Computed values

Task: estimate the DFT (r2SCAN) result for Ag4LiI5 (space group No. 166).
Answer: volume 28.5 Å³/atom

Task: estimate the DFT (PBEsol) result for Li2AcAlTe3S (space group Cm).
Answer: transverse speed of sound in a polycrystal 1.868 km/s and elastic Debye temperature 208.4 K